DFT results

We ran HSE06 on r2SCAN+rVV10 geometries on the ilmenite polymorph of NaTaO<sub>3</sub> (stress-free) (remark: not checked against measurements; the ilmenite-type cell's phonons weren't tested) and found that its relative phase energy E − E(perovskite) is 65.1 meV per formula unit.
When 4H-SmScO<sub>3</sub> (stress-free) is calculated with DFT-LDA (remark: not checked against measurements; the 4H hexagonal cell's phonons weren't tested), the relative phase energy E − E(perovskite) is 631.3 meV per formula unit.
When defect-pyrochlore-type SrGeO<sub>3</sub> (stress-free) is calculated with GGA-PBEsol (remark: not checked against measurements; the defect-pyrochlore cell's phonons weren't tested), the relative phase energy E − E(perovskite) is 1348.4 meV per formula unit.
When the ilmenite polymorph of NdAlO<sub>3</sub> (stress-free) is calculated with GGA-PBEsol (remark: not checked against measurements; the ilmenite-type cell's phonons weren't tested), the relative phase energy E − E(perovskite) is 1347.5 meV per formula unit.
When the ilmenite polymorph of BaZrO<sub>3</sub> (stress-free) is calculated with DFT-LDA (remark: not checked against measurements; the ilmenite-type cell's phonons weren't tested), the relative phase energy E − E(perovskite) is 618.9 meV per formula unit.
When the ilmenite polymorph of SrCeO<sub>3</sub> (stress-free) is calculated with DFT-LDA (remark: not checked against measurements; the ilmenite-type cell's phonons weren't tested), the relative phase energy E − E(perovskite) is 159.0 meV per formula unit.
We ran DFT-LDA on 4H hexagonal LaYO3 (stress-free) (remark: not checked against measurements; the 4H hexagonal cell is probably only metastable; the 4H hexagonal cell is partly reconstructed; the 4H hexagonal cell's phonons weren't tested) and found that its relative phase energy E − E(perovskite) is 449.0 meV per formula unit.
We ran GGA-PBEsol on 4H-BaSnO<sub>3</sub> (stress-free) (remark: not checked against measurements; the 4H hexagonal cell's phonons weren't tested) and found that its relative phase energy E − E(perovskite) is 341.8 meV per formula unit.
When 4H-NdLuO<sub>3</sub> (stress-free) is calculated with r2SCAN+rVV10 (remark: not checked against measurements; the 4H hexagonal cell is probably only metastable; the 4H hexagonal cell is partly reconstructed; the 4H hexagonal cell's phonons weren't tested), the relative phase energy E − E(perovskite) is 729.5 meV per formula unit.
When 4H hexagonal NdInO3 (stress-free) is calculated with DFT-LDA (remark: not checked against measurements; the 4H hexagonal cell is probably only metastable; the 4H hexagonal cell's phonons weren't tested), the relative phase energy E − E(perovskite) is 586.9 meV per formula unit.
We ran GGA-PBEsol on 4H hexagonal TbScO3 (stress-free) (remark: not checked against measurements; the 4H hexagonal cell's phonons weren't tested) and found that its relative phase energy E − E(perovskite) is 487.8 meV per formula unit.
We ran DFT-LDA on the ilmenite polymorph of LaAlO<sub>3</sub> (stress-free) (remark: not checked against measurements; the ilmenite-type cell is probably only metastable; the ilmenite-type cell's phonons weren't tested) and found that its relative phase energy E − E(perovskite) is 1586.6 meV per formula unit.
When the ilmenite polymorph of BaTiO<sub>3</sub> (stress-free) is calculated with GGA-PBEsol (remark: not checked against measurements; the ilmenite-type cell's phonons weren't tested), the relative phase energy E − E(perovskite) is 679.5 meV per formula unit.
When the ilmenite polymorph of AgTaO<sub>3</sub> (stress-free) is calculated with r2SCAN+rVV10 (remark: not checked against measurements; the ilmenite-type cell's phonons weren't tested), the relative phase energy E − E(perovskite) is 214.3 meV per formula unit.
When 4H-PbTiO<sub>3</sub> (stress-free) is calculated with DFT-LDA (remark: not checked against measurements; functionals give different forms of the perovskite cell; functionals give different forms of the 4H hexagonal cell; the 4H hexagonal cell's phonons weren't tested), the relative phase energy E − E(perovskite) is 340.0 meV per formula unit.
We ran HSE06 on r2SCAN+rVV10 geometries on the ilmenite polymorph of LaScO<sub>3</sub> (stress-free) (remark: not checked against measurements; the ilmenite-type cell's phonons weren't tested) and found that its relative phase energy E − E(perovskite) is 650.7 meV per formula unit.